First-principles data

## LiLu4AlSe8 (F-43m, no. 216), +2.4% biaxial strain in the (110) plane, other dimensions held
GGA-PBE results
effective mass of electrons: 0.24 mₑ